ωB97M-V/SMD//B3LYP-D4 with no outer waters run on aqueous conversion of [Ge(C6H5O3)(OH)4]⁻ (octahedral, singlet, ligand bound by 1 carbonyl O and 1 phenolic O) to [Ge(C6H5O3)(OH)4]⁻ (trigonal bipyramidal, singlet, ligand bound by 1 phenolic O), ligand, in any protonation state: maltolate (remark: not checked against measurements) finished: standard ΔG at 25 °C = 8.0 kJ mol⁻¹
LC-ωPBE-D3(BJ)/SMD//B3LYP-D4 with no outer waters run on aqueous conversion of [WF2(OH)2(H2O)2] (distorted octahedral, triplet) to [WOF2(H2O)3] (octahedral, singlet), reaction balanced with liquid water (remark: not checked against measurements) finished: standard ΔG at 25 °C = 72.9 kJ mol⁻¹
r2SCAN-D4/SMD//B3LYP-D4 with no outer waters run on aqueous conversion of [Bi(C6H5O2)(H2O)6]²⁺ (distorted pentagonal bipyramidal, singlet, ligand bound by 1 phenolic O, protonated at phenolic O) to [Bi(C6H5O2)(H2O)4]²⁺ (pentagonal pyramidal, singlet, ligand bound by 1 phenolic O and 1 phenolic OH, protonated at coordinated phenolic O), balanced by liquid water; ligand, in any protonation state: catecholate (remark: not checked against measurements) finished: standard ΔG at 25 °C = -8.5 kJ mol⁻¹
PBE0-D3(BJ)/SMD//B3LYP-D4 with no outer waters run on the aqueous conversion of [ZnBr2(H2O)2] (tetrahedral, singlet) to [ZnBr2(H2O)4] (octahedral, singlet), balanced by liquid water (remark: not checked against measurements) finished: standard ΔG at 25 °C = 36.1 kJ mol⁻¹